At the LDA level, L12 Ni3Fe(111) [Pm-3m] (thickness t = 8.1 Å) (remark: doubtful: it includes the strain energy of another functional's geometry) shows a surface formation energy of 2.59 J/m2.
At the PBE level, a (001) slab of galena (lead sulfide) (thickness t = 11.7 Å) (remark: doubtful: it includes the strain energy of another functional's geometry) shows a surface formation energy of 0.21 J/m2.
At the r2SCAN+rVV10 level, C1 Mo1 Ti1(11-20) [P3m1] (thickness t = 6.0 Å) (remark: doubtful: it includes the strain energy of another functional's geometry) shows a surface formation energy of 3.54 J/m2.
According to PBEsol, a (001) slab of FeB (iron monoboride) [Pnma] (thickness t = 7.9 Å) has a surface formation energy of 3.35 J/m2.
At the LDA level, a (111) slab of Ni (nickel) [Fm-3m] (thickness t = 12.2 Å) (remark: doubtful: it includes the strain energy of another functional's geometry) shows a surface formation energy of 2.48 J/m2. Measurements on Ni (Fm-3m) find a mean surface energy of 2.28 J/m² (crystal-vapor).
At the PET-OMAD-S (machine-learned potential) level, the (010) surface of GaAlN2 [Cm] (6.3 Å film) shows a surface formation energy of 2.06 J/m2.
At the r2SCAN level, a (010) slab of Si2C (disilicon carbide) [C222_1] (thickness t = 11.0 Å) (remark: doubtful: it includes the strain energy of another functional's geometry) shows a surface formation energy of 1.54 J/m2.
According to r2SCAN, Ca1 Ge2 Pd2(100) [I4/mmm] (thickness t = 6.4 Å) has a surface formation energy of 1.09 J/m2.
At the PBEsol level, As1 Eu1 I1 Sr1(11-20) [R3m] (thickness t = 8.9 Å) shows a surface formation energy of 0.70 J/m2.
According to LDA, α-cristobalite germanium dioxide(001) [P4_12_12] (thickness t = 11.0 Å) has a surface formation energy of 1.79 J/m2.
According to PBEsol, a (100) slab of Li3PS4 (lithium thiophosphate) [I-42m] (thickness t = 5.5 Å) has a surface formation energy of 0.48 J/m2.
According to PET-OMAD-S (machine-learned potential), Bi2 Ga3 P1(100) [Imm2] (thickness t = 4.2 Å) has a surface formation energy of 0.39 J/m2.
At the MACE-MPA-0 (machine-learned potential) level, ordered Sn0.5Ge0.5O2(100) [Pmn2_1] (thickness t = 7.7 Å) shows a surface formation energy of 1.65 J/m2.
According to PBE, the (10-10) surface of HfSiC2 [P63mc] (11.7 Å film) has a surface formation energy of 1.30 J/m2.
According to revPBE, Al1 Ga1 S3(100) [C2/m] (thickness t = 22.7 Å) (remark: doubtful: it includes the strain energy of another functional's geometry) has a surface formation energy of -0.11 J/m2.
According to LDA, Ir2 Ni1 Si6(100) [Immm] (thickness t = 7.8 Å) has a surface formation energy of 1.66 J/m2.